DFT (PBE) predicts that monoclinic Ag2Mg (No. 15) has a minimum Ag–neighbor distance d_min of 2.866 Å.